Formula, Space group, Case, Functional, Remark, dNN(H–Be) at q = -3 [Å], Displacement of H from the lattice site in charge state -3 [Å], dNN(H–Be) at q = -5 [Å], Displacement of H from the lattice site in charge state -5 [Å]
wurtzite BeO, P63mc, H on O's site, DD-RSH-CAM, this charge state isn't settled, 1.36, 1.41, 1.39, 1.15